Formula; Space group; System; Theory; Remark; Result
4H-SiC; P63mc; Mg on Si's site next to a vacancy of C, 4H polytype, charge +1, spin 1/2, on the hexagonal site of Si and the quasi-cubic site of C, about C1 symmetry, nucleus: C with 4 Si at 1.88 to 1.89 Å, 2.91 Å from the atom with the most spin, the 2nd highest in isotropic coupling's size of 3 such; DD-PBE0 on HSE06 geometries; -; "isotropic ¹³C hyperfine coupling a 10.8 MHz; axial ¹³C hyperfine coupling b (A∥ = a + 2b) 5.08 MHz; net spin on the atom (in its Voronoi cell) 0.046 electrons"
N on O's site in amorphous In-Ga-Zn oxide (In:Ga:Zn = 2:1:3); -; at an O site originally bonded to In at 2.10 Å, In at 2.10 Å, Zn at 2.17 Å, In at 2.26 Å; HSE; "a learned potential made the glass; not checked against measurements, and a related check on crystals missed; one site in one model"; transition level above valence band (+1/-1) 1.76 eV